Computed values

[PBEsol on HSE06 geometries] monoclinic zirconia, complex of La replacing Zr and Ta replacing Zr, charge -1, spin 1/2, about C1 symmetry, nucleus: Zr with 7 O at 2.05 to 2.27 Å, 3.41 Å from the atom with the most spin (remark: not checked against measurements): ⁹¹Zr quadrupole coupling constant C_Q = -22.5 MHz
[DD-PBE0 on HSE06 geometries] ordered Hf0.5Zr0.5O2 [Pc], complex of Al replacing Zr and Ta replacing Hf, polar orthorhombic phase, Hf and Zr in alternate (001) planes, charge -1, spin 1/2, about C1 symmetry, nucleus: Zr with 7 O at 2.05 to 2.31 Å, 3.43 Å from the atom with the most spin (remark: not checked against measurements): ⁹¹Zr quadrupole coupling constant C_Q = 19.6 MHz